crystal; system; theory; remark; Zn 2p chemical shift in binding energy, referenced to the average of all Zn sites in the defect-free film [eV]
amorphous InGaZnO₄ with a low mass density of 5.53 g cm⁻³; "Zn atom (neighbours O at 1.84, 1.93 and 1.95 Å; nearest metal In at 3.05 Å; 2.24 Å from the defect) at an O vacancy (charge +2; the missing O was bonded to 2 In, 1 Ga and 1 Zn; nearest metals Zn at 2.2 Å, In at 2.5 Å, In at 2.6 Å, Ga at 3.0 Å and Ga at 3.3 Å)"; r2SCAN ΔSCF; "not checked against measurements; a learned potential made the glass; includes a lasting rearrangement of the glass; without the cell's charged background, about 0.2 eV higher per unit of positive charge"; 0.98